Computed values

Experimentally, the (110) surface of GaAs (F-43m) has a surface energy of 0.73 J/m² (single crystal, (110) face, indentation bend fracture). PET-MAD-S 1.6 (machine-learned potential) predicts that gallium(III) arsenide(110) (16.3 Å thick) has a γ<sub>surf</sub> of 0.67 J/m^2.